* L12 Rh$_3$Ta(111) surface, 8.9 Å film: r²SCAN+D3(BJ) γ$_{surf}$ 3.14 J m⁻²
* GaRu$_3$Ti$_2$ [P4/mmm], neutral Ru vacancy (next to 8 Ti), 24-atom cell, from the pure elements: AM05 (remark: doubtful: it includes the strain energy of another functional's geometry) E$_{form}$ 3.18 eV
* monoclinic Gd$_2$O$_3$, La atom occupying a Gd lattice site (site 2 of 3), 1 in 12: HSE06 (remark: doubtful: it includes the strain energy of another functional's geometry) substitutional energy 0.14 eV
* Bi$_2$CoLa$_4$ [Cmmm]: r2SCAN Debye temperature from elastic constants 154.9 K